Calculated properties

Mg3VO4 (magnesium vanadium oxide) (P2/c) by r2SCAN => total magnetic moment per atom 0.00 μB per atom
NbMoN (niobium molybdenum nitride) (Pmn21) by r2SCAN => ΔE_f -0.66 eV/atom
La6Cu2SiGeSe14 (P3) by PET-MAD-S 1.6 (machine-learned potential) => compression modulus 51 GPa
Bi2O2Se (I4/mmm) by PBEsol => modulus of rigidity (Hill average) 34.45 GPa, E_Hill 91.38 GPa, single-crystal elastic constant C11 165.0 GPa, single-crystal elastic constant C12 78.53 GPa, single-crystal elastic constant C13 47.82 GPa; vs experimental value: Young's modulus 59.9 GPa